r2SCAN run on B19 TiAu (100), thickness t = 13.8 Å finished: density of states within about 0.2 eV of the Fermi level = 0.725 states/eV per atom, spin polarisation near the Fermi level = 17.34 %, largest spin moment on one atom = 1.179 μB
PET-OMat-S (machine-learned potential) run on V₄Cr₅ in I4/mmm, tetragonal (remark: without LO-TO splitting) finished: top optical phonon = 316 cm-1